r2SCAN run on a-InGaZnO4, Ga atom (bonded to 4 O; 3.31 Å from the defect) at an O vacancy (charge +2; the missing O was bonded to 1 In, 1 Ga and 1 Zn; nearest metals Zn at 2.0 Å, Ga at 2.3 Å, In at 2.5 Å, Ga at 3.1 Å and Ga at 3.3 Å) (remark: such values missed their lab check; a learned potential made the glass) finished: quadrupole coupling C_Q of ⁷¹Ga = -13.6 MHz, field-gradient asymmetry η = 0.78